DFT results

Calculations on TiMnRhGe in F-43m with PBEsol (remark: without LO-TO splitting) yield a maximum zone-center phonon frequency (no LO-TO splitting) of 261 cm^-1.
With PET-OMat-S (machine-learned potential), we obtain for MgNi2Ga in P63/mmc (remark: without LO-TO splitting) a maximum zone-center phonon frequency (no LO-TO splitting) of 322 cm^-1.
With r2SCAN, we obtain for CuSc3O6 in P-1, No. 2 (remark: without LO-TO splitting) a maximum zone-center phonon frequency (no LO-TO splitting) of 682 cm^-1.
Calculations on ZrWSn2S8 in C2/m with PBEsol (remark: without LO-TO splitting) yield a maximum zone-center phonon frequency (no LO-TO splitting) of 354 cm^-1.